Simulation summary

With rev-vdW-DF2, we obtain for enol acetylacetone adsorbed on clean W(110) (adsorbed without dissociation, 0.88/nm²) a shortest bond from adsorbate O to surface W of 2.03 Å.